Computed values

pristine GaAs(110), surface As atom (bonded to 3 Ga, and to W of the adsorbate; 0.3 Å below the adsorbate-free surface's top heavy atom) beside the adsorbed product of the step WF6 → WF5* + F*, adsorbate coverage of 0.74 per nm²
functional: PBEsol ΔSCF on r²SCAN+rVV10 geometries
remark: its lab check passed, but had no case like this; the product may have lower forms; less sure, as electrons probably drifted into a level that the hole pulls down
core-level As 3d5/2 binding-energy shift (relative to the substrate's own line): 0.24 eV